Simulation summary

triclinic K3 P7 S19 (space group P1) | r²SCAN+rVV10 | wavenumber of the lowest optical phonon at the Γ point: 37 1/cm | highest zone-centre vibrational wavenumber excluding the longitudinal-optical (LO) shift: 715 1/cm